Simulation summary

crystal & theory & remark & d_min(Mo–N), adsorbate Mo to surface N [Å] & shortest bond from adsorbate Mo to surface Mo [Å] & d_min(F–Mo), adsorbate F to surface Mo [Å] & d_min(N–Mo), adsorbate N to surface Mo [Å] & longest Mo-P bond length in the adsorbate [Å] & longest F-P bond length in the adsorbate [Å] \\
\hline
MoN(PF3)3 adsorbed on the Mo/N-terminated (001) surface of β-Mo2N & rev-vdW-DF2 & the program warned about an electronic state & 2.21 & 2.66 & 2.27 & 2.02 & 2.32 & 1.73 \\